First-principles data

| Compound | System | Method | Remark | Result |
|---|---|---|---|---|
| Si(111), with one H on each top Si atom, after adsorbing 2.6 HCl per nm² | reaction HCl(g) → HCl(surface, split or whole), 1.15 nm² cell | RPBE//r2SCAN+rVV10 | r2SCAN+rVV10 missed its lab check on metals; a rebuilt layer, which a real surface needn't reach | avg. reaction energy, zero to current coverage -0.21 eV; incremental reaction energy, averaged from 1.7 per nm² up to this coverage -0.74 eV |
| aluminum (110) surface, bare before adsorption, with 13.3 × 10¹⁴ S atoms/cm² adsorbed | reaction H2S(g) → S(surface) + H2(g), cell area 0.90 nm² | RPBE//r2SCAN+rVV10 | r2SCAN+rVV10 missed its lab check; a rebuilt layer, which a real surface needn't reach | avg. reaction energy, zero to current coverage -1.42 eV |